Within r2SCAN+rVV10, the reaction B-O + H2 → B-H + H-O of one molecule with one B-O bond in borosilicate glass (Si30B8O72 model, Si:B = 15:4) (at one 1.36 Å bond picked as typical, with the attacked B bonded to 3 O, and the leaving O to 1 B and 1 Si at an angle of 125° to the bond, with the molecule beside it, before it reacts) (remark: the glass is a bond-switching model) is found to have a distance from the attacked B to the leaving O of 1.36 Å, a distance from the attacked B to the molecule's attacking H of 3.74 Å, a distance from the molecule's attacking H to the transferred H of 0.75 Å and a distance from the leaving O to the transferred H of 3.41 Å.